## Fe₄NiAl₅ (space group #123)
hybrid DFT (HSE06) results
remark: doubtful: it includes the strain energy of another functional's geometry
E_f: -0.09 eV/atom

## Sc₃AgIn₂ (space group #123), (110) face, 9.5 Å slab
DFT (r2SCAN) results
remark: doubtful
near-Fermi-level density of states (DOS, window half-width ≈ 0.2 eV): 0.878 states/eV per atom